Simulation summary

Calculations on AlZn2LiLa (No. 44) (fixed LaPdZn2Al cell) with hybrid DFT (HSE06) yield a density of electronic states g(E) within roughly 0.2 eV on either side of the Fermi level of 0.693 states/eV per atom.
With DFT (r2SCAN), we obtain for Al2Ag2Mg (No. 12) (ε_biax = +3.6% in the (001) plane, all other strains zero) a density of electronic states g(E) within roughly 0.2 eV on either side of the Fermi level of 0.234 states/eV per atom and an average in-plane stress (tensile positive) of 6.555 GPa.
Calculations on AuCs2As (No. 63) with r2SCAN+rVV10 yield an E_f of -0.6 eV atom⁻¹.
Calculations on Al2SrTe4 (No. 97) (ε_biax = -2.25% in the (001) plane, all other strains zero) with WC yield a calculated energy gap of 1.4 eV.
With DFT-PBEsol, we obtain for SnAgRbCl6 (No. 149) an atomic volume of 31 Å3/atom.
With r2SCAN+rVV10+SOC, we obtain for SnPb4S4Se (No. 166) (ε_biax = +2% in the (0001) plane, all other strains zero) (remark: doubtful: the gap is so narrow that the bands may be crossed or inverted) a calculated energy gap of 0.0 eV.
Calculations on Na3Ta2BiO9 (P-3m1) with vdW-DF-C09 (remark: doubtful: it includes the strain energy of another functional's geometry) yield an E_f of -2.3 eV atom⁻¹.
With DFT (r2SCAN), we obtain for ordered W0.5Mo0.5O3 (No. 160) an atomic volume of 14 Å3/atom.
Calculations on ordered Ge0.25Si0.75 (No. 115) (biaxial ε∥ = -1.5%, (001) plane) with sX-LDA yield a calculated energy gap of 0.5 eV.
With PET-MAD-S 1.6 (machine-learned potential), we obtain for In2AgSbS2 (No. 119) an E_f of -0.4 eV atom⁻¹.
With DFT (r2SCAN), we obtain for PbNiO3 (No. 148) (remark: without LO-TO splitting) a highest Γ-point phonon frequency of 691 1/cm.
With DFT (r2SCAN), we obtain for NiPt2Fe (No. 123) (ε_biax = +1% in the (001) plane, all other strains zero) an avg. NN distance rNN of 2.665 Å, a shortest bond length from Fe to its first coordination sphere of 2.665 Å and a distance from Fe to its farthest first-shell neighbor of 2.753 Å.